Simulation summary

Calculations on orthorhombic TiMnCo intermetallic (No. 63) with r2SCAN yield a B$_0$ of 134 GPa.
With r2SCAN, we obtain for Nb7C3N6 (P-31m) a B$_0$ of 240 GPa.
With r²SCANh, we obtain for triclinic KCu$_{15}$Zn$_8$Si$_8$Te$_{16}$S$_{16}$ (No. 1) (non-spin-polarized) a volume of 22 Å³ per atom.
With r2SCAN, we obtain for tetragonal Ni$_2$W$_4$O$_{11}$Te$_2$ (No. 139) (remark: the magnetic order is undecided) a net magnetic moment μ of 0.1 Bohr magnetons per atom.
Calculations on orthorhombic gallium aluminum antimonide (GaAl$_2$Sb$_3$) (No. 44) with r²SCAN+rVV10 yield a B$_0$ of 57 GPa.
With r2SCAN, we obtain for hexagonal nickel indium arsenide (Ni$_3$InAs) (No. 187) (remark: the magnetic order is undecided) a largest local moment of 0.22 Bohr magnetons, a magnetization of 0.00 T, an abs((N_↑ − N_↓)/(N_↑ + N_↓)) at E$_F$ of 0.00 % and a ferromagnetic stabilization energy relative to the lowest competing magnetic order of -3 meV per magnetic atom.
Calculations on AgIn27As27I (R3) with HSE06 yield a net magnetic moment μ of 0.0 Bohr magnetons per atom.
Calculations on K4IrAgSn9 (Fmm2) with r²SCAN+rVV10 yield a shear modulus μ of 5 GPa and a Young's modulus of 14 GPa.
With r²SCAN+rVV10, we obtain for tetragonal CsBaCa$_2$SnSb (No. 129) a B$_0$ of 24 GPa.
Calculations on the (11$\bar{2}$2) surface plane of hexagonal barium titanate with r2SCAN yield a surface formation energy of 1.3 J m-2.
With HSE06, we obtain for Ca6Ag2SnTe3 (C2/m) a calculated E$_{gap}$ of 0.2 eV.
Calculations on CrB-type ThIr with r2SCAN yield a B$_0$ of 139 GPa.
With r2SCAN, we obtain for La2ZrO5 (Pnma) a net magnetic moment μ of 0.0 Bohr magnetons per atom.
With r²SCAN+rVV10, we obtain for Rh3In2Al (Cmmm) a volume of 15 Å³ per atom.
Calculations on tetragonal Ti$_2$ReBe intermetallic (No. 123) with r2SCAN yield a net magnetic moment μ of 0.0 Bohr magnetons per atom.
With r2SCAN, we obtain for triclinic GdBiV$_5$O$_{14}$(PO$_4$) (No. 1) a calculated E$_{gap}$ of 2.8 eV.
Calculations on cubic Hf$_2$ReCo intermetallic (No. 225) with r2SCAN yield a largest local moment of 1.29 Bohr magnetons, a magnetization of 0.00 T, an abs((N_↑ − N_↓)/(N_↑ + N_↓)) at E$_F$ of 0.00 % and a ferromagnetic stabilization energy relative to the lowest competing magnetic order of -55.7 meV per magnetic atom.
Calculations on the (001) surface of Sr4La12Ni16Sn29Sb3 (Cmm2) (slab: large) with r2SCAN yield a H adsorption energy (r2SCAN) of -0.20 eV, an E$_{ads}$ of CO (r2SCAN) of -0.47 eV and a r2SCAN adsorption energy of H relative to that of CO of 0.27 eV.
Calculations on rhombohedral SrGeTe$_2$ (No. 166) with r2SCAN yield a B$_0$ of 42 GPa.
Calculations on the (1 1 4) surface plane of tetragonal CoZn$_3$ intermetallic (No. 139) with r²SCAN+rVV10 yield a surface formation energy of 1.5 J m-2.
Calculations on the (0001) surface of Rh5Pt2 (R-3m) with r2SCAN (remark: on (0001), next to Pt) yield a r2SCAN saddle-point energy for H$_2$ dissociation of -0.02 eV and an adsorption energy ΔE$_{ads}$ of H$_2$ dissociated into neighboring fragments, calculated with r2SCAN of -0.51 eV.
Calculations on monoclinic Ca$_3$Gd$_9$Al$_{13}$Si$_7$O$_{44}$N$_4$ (No. 5) with r2SCAN yield a formation energy per atom of -3.2 eV atom⁻¹.
With r2SCAN, we obtain for monoclinic La$_2$PdGa intermetallic (No. 11) a volume of 27 Å³ per atom.
Calculations on orthorhombic YZrNi$_2$ intermetallic (No. 31) with r2SCAN yield a density of 6.79 g/cm3, a decomposition energy (negative if stable) of 12 meV per atom, a crystal binding energy relative to isolated atoms of 5.18 eV atom⁻¹ and a N(E$_F$) of 0.86 per eV per atom.